Relaxed structures from a DFT study of the reaction Si-C + HCl → Si-Cl + H-C of one molecule with one Si-C bond in hydrogenated amorphous silicon carbide (SiC:H) with 42% H (modelled as Si40C44H60)

They can include metastable forms, forms that only their symmetry keeps from distorting, and reference structures, such as a clean host or a free molecule. Many lattices were held, and may come from another functional. Learned potentials proposed many of the starting structures, and made any amorphous part.

A cell of the film with the gas or its products, at a minimum along the reaction's path (44 C, 1 Cl, 61 H and 40 Si atoms), relaxed in r2SCAN+rVV10:
146
Lattice="11.5108 0.0147 0.3365 0.017 11.3964 0.351 0.337 0.3487 11.2962" pbc="T T T"
C 2.952 0.805 0.177
H 0.758 6.444 0.361
H 7.486 1.101 0.468
Si 1.187 1.401 0.456
H 10.234 3.743 0.509
H 6.682 7.96 0.633
H 9 6.109 0.662
C 11.227 0.268 1.038
C 8.139 0.359 0.982
Si 10.394 8.002 1.026
H 3.849 4.113 1.223
H 5.578 10.004 1.189
Si 9.671 1.396 1.29
H 6.986 5.229 1.436
C 9.478 6.495 1.572
H 5.023 2.17 1.723
Si 1.756 9.02 1.734
Si 3.779 0.144 1.785
H 10.227 5.739 1.856
C 1.158 2.398 2.086
H 1.861 3.237 2.149
H 0.166 2.869 2.184
H 1.93 5.806 2.183
C 5.386 10.473 2.16
H 4.701 6.763 2.285
C 4.335 1.799 2.495
C 7.193 5.08 2.506
H 6.611 8.28 2.477
C 11.26 8.87 2.478
H 3.55 2.537 2.615
H 7.774 4.15 2.575
H 6.676 1.445 2.688
H 9.718 1.89 2.702
Si 2.334 7.125 2.735
Si 6.94 11.419 2.737
H 8.195 8.888 2.793
Si 11.03 10.63 2.896
H 6.236 4.914 2.995
Si 8.294 6.548 2.979
C 2.838 10.04 2.971
C 4.192 7.255 3.13
C 7.431 8.191 3.192
Si 4.469 9.172 3.262
H 9.644 10.842 3.346
H 4.903 1.755 3.417
Si 1.208 1.442 3.767
H 11.253 4.778 3.85
C 0.582 11.09 4.089
H 4.101 4.817 4.211
C 1.257 7.727 4.222
Si 10.885 8.05 4.247
H 1.83 5.038 4.27
C 9.371 6.601 4.506
Si 1.858 9.72 4.542
C 7.402 10.829 4.457
H 8.445 11.082 4.635
Si 4.502 6.181 4.685
Si 6.931 9.068 4.81
Cl 2.969 1.362 4.898
H 9.333 2.77 4.894
H 1.077 3.505 4.856
H 6.398 4.751 4.916
C 0.474 2.599 5.008
H 10.973 2.837 5.046
Si 10.363 5.153 4.985
C 5.092 9.202 5.016
H 9.757 0.353 5.146
H 8.169 4.042 5.061
H 6.809 11.491 5.107
Si 1.575 6.166 5.206
C 9.162 3.724 5.398
C 6.244 5.722 5.395
H 4.763 8.231 5.419
C 10.56 9.073 5.83
Si 10.959 10.931 5.834
Si 7.964 6.503 5.872
H 4.756 0.219 5.972
C 3.179 6.533 6.079
H 5.921 5.44 6.411
C 11.459 5.846 6.413
C 7.551 8.216 6.376
C 2.549 9.749 6.441
Si 4.455 10.178 6.459
H 8.241 11.382 6.621
Si 0.429 2.073 6.799
H 3.421 5.781 6.847
Si 11.384 7.707 7.03
Si 2.324 7.971 7.04
Si 9.059 9.055 6.975
C 11.52 0.248 7.108
Si 9.059 3.721 7.261
C 8.388 5.487 7.479
C 8.467 10.8 7.517
H 5.418 6.993 7.648
H 3.759 0.405 7.839
H 8.028 2.775 7.782
H 1.663 4.506 7.758
H 7.366 5.241 7.825
Si 6.39 8.097 7.847
Si 1.537 10.718 7.868
H 6.36 0.918 8.034
Si 11.727 4.857 7.973
C 5.503 9.712 7.987
C 10.709 3.289 8.082
H 4.478 2.711 8.184
C 10.022 7.997 8.295
C 2.838 0.293 8.426
Si 2.14 2.038 8.498
Si 6.882 10.919 8.528
Si 9.98 11.304 8.486
H 3.573 4.106 8.804
C 3.688 3.018 8.882
Si 8.892 6.644 8.862
C 2.733 7.712 8.852
H 4.859 9.678 8.876
H 2.535 6.646 9.046
H 3.809 7.847 9.007
H 11.478 5.727 9.148
C 7.352 7.563 9.398
C 0.69 9.993 9.445
Si 10.457 9.346 9.504
C 9.975 0.81 9.729
Si 10.678 2.554 9.831
C 0.949 2.014 9.934
H 6.685 6.833 9.888
H 9.392 5.86 10.026
Si 1.757 8.66 10.145
C 7.289 10.568 10.302
H 4.861 11.023 10.356
Si 3.416 11.203 10.531
H 11.605 6.916 10.563
H 5.656 2.332 10.724
Si 4.197 2.664 10.683
Si 7.754 8.81 10.739
Si 11.656 11.654 10.797
H 4.549 5.06 10.891
H 6.454 10.961 10.882
C 0.594 7.51 10.994
Si 8.872 11.124 11.104
C 9.559 9.307 11.166
H 8.934 3.592 11.342
H 2.886 4.68 11.327
C 2.848 9.583 11.314
C 9.977 3.255 11.416
C 3.927 4.357 11.465
H 3.785 9.022 11.503

A cell of the film after the reaction (44 C, 1 Cl, 61 H and 40 Si atoms), relaxed in r2SCAN+rVV10:
146
Lattice="11.5108 0.0147 0.3365 0.017 11.3964 0.351 0.337 0.3487 11.2962" pbc="T T T"
C 2.95 0.805 0.177
H 0.757 6.444 0.36
H 7.482 1.101 0.468
Si 1.185 1.401 0.456
H 10.231 3.744 0.51
H 6.682 7.961 0.634
H 9.001 6.107 0.663
C 11.224 0.268 1.038
C 8.136 0.359 0.982
Si 10.392 8.003 1.025
H 3.848 4.114 1.224
H 5.574 10.003 1.19
Si 9.668 1.396 1.289
H 6.997 5.222 1.432
C 9.478 6.496 1.573
H 5.023 2.174 1.719
Si 1.755 9.02 1.735
Si 3.778 0.145 1.786
H 10.229 5.741 1.858
C 1.155 2.398 2.086
H 1.855 3.239 2.149
H 0.161 2.865 2.183
H 1.922 5.808 2.181
C 5.383 10.472 2.161
H 4.697 6.763 2.285
C 4.336 1.804 2.491
C 7.192 5.08 2.505
H 6.596 8.263 2.484
C 11.258 8.871 2.478
H 3.552 2.542 2.611
H 7.767 4.146 2.587
H 6.673 1.442 2.691
H 9.714 1.89 2.701
Si 2.331 7.125 2.737
Si 6.937 11.417 2.737
H 8.176 8.888 2.78
Si 11.027 10.631 2.896
H 6.229 4.923 2.986
Si 8.293 6.547 2.979
C 2.835 10.04 2.972
C 4.188 7.253 3.132
C 7.423 8.187 3.192
Si 4.466 9.171 3.264
H 9.641 10.841 3.345
H 4.906 1.762 3.413
Si 1.21 1.442 3.767
H 11.259 4.787 3.849
C 0.578 11.092 4.088
H 4.098 4.815 4.218
C 1.255 7.731 4.223
Si 10.883 8.052 4.248
H 1.831 5.048 4.265
C 9.369 6.601 4.507
Si 1.856 9.721 4.543
C 7.401 10.826 4.457
H 8.444 11.079 4.635
Si 4.501 6.18 4.688
Si 6.928 9.066 4.811
Cl 2.975 1.343 4.887
H 9.36 2.759 4.907
H 1.146 3.491 4.875
H 6.401 4.751 4.908
C 0.501 2.613 5.013
H 11.016 2.901 5.04
H 8.181 4.024 5.047
Si 10.366 5.155 4.984
C 5.089 9.202 5.018
H 9.755 0.356 5.146
H 6.807 11.488 5.107
Si 1.574 6.171 5.206
C 9.173 3.717 5.397
C 6.244 5.719 5.393
H 4.76 8.232 5.42
C 10.557 9.076 5.83
Si 10.956 10.933 5.834
Si 7.962 6.502 5.873
H 4.757 0.217 5.979
C 3.179 6.535 6.08
H 5.921 5.43 6.407
C 11.46 5.848 6.413
C 7.549 8.214 6.377
C 2.547 9.749 6.442
Si 4.454 10.177 6.462
H 8.236 11.381 6.621
Si 0.431 2.074 6.801
H 3.418 5.781 6.848
Si 11.383 7.709 7.03
Si 2.322 7.972 7.042
Si 9.056 9.055 6.976
C 11.519 0.251 7.107
Si 9.061 3.721 7.259
C 8.388 5.486 7.479
C 8.464 10.8 7.517
H 5.418 6.99 7.649
H 3.758 0.405 7.839
H 8.032 2.773 7.776
H 1.665 4.504 7.752
H 7.366 5.239 7.825
Si 6.389 8.094 7.848
Si 1.535 10.719 7.868
H 6.356 0.916 8.035
Si 11.731 4.858 7.971
C 5.5 9.709 7.989
C 10.711 3.291 8.082
H 4.478 2.712 8.185
C 10.021 7.997 8.295
C 2.837 0.293 8.427
Si 2.139 2.038 8.499
Si 6.88 10.917 8.529
Si 9.978 11.305 8.485
H 3.57 4.105 8.806
C 3.687 3.018 8.883
Si 8.892 6.643 8.862
C 2.731 7.712 8.853
H 4.858 9.675 8.878
H 2.531 6.647 9.048
H 3.807 7.846 9.008
H 11.486 5.729 9.147
C 7.353 7.561 9.399
C 0.689 9.994 9.445
Si 10.455 9.347 9.504
C 9.973 0.811 9.728
Si 10.678 2.555 9.831
C 0.948 2.014 9.935
H 6.686 6.831 9.889
H 9.393 5.858 10.024
Si 1.755 8.661 10.145
C 7.288 10.567 10.302
H 4.86 11.023 10.357
Si 3.415 11.203 10.531
H 11.602 6.918 10.562
H 5.656 2.329 10.723
Si 4.196 2.663 10.684
Si 7.754 8.809 10.739
Si 11.654 11.654 10.797
H 4.556 5.057 10.893
H 6.452 10.959 10.882
C 0.592 7.511 10.994
Si 8.87 11.125 11.104
C 9.558 9.307 11.166
H 8.931 3.592 11.34
H 2.891 4.683 11.323
C 2.847 9.583 11.314
C 9.975 3.255 11.416
C 3.93 4.357 11.464
H 3.783 9.021 11.502
